With r2SCAN+rVV10, we obtain for a top Hf atom (originally bonded to 5 O) carrying 2 CF3COO (the surface has 2 H on its O atoms) on clean amorphous HfO₂ surface (1.19 nm² cell) (remark: a state may be metastable; one patch of a glass that a learned potential made) a Bader charge on Hf of 2.77 e, a total Bader charge on the ligands of -1.60 e, a displacement of the Hf atom toward the vacuum of 0.25 Å, a minimum Hf-surface bond length of 2.07 Å and a remaining surface coordination of the Hf atom, ligands excluded of 5.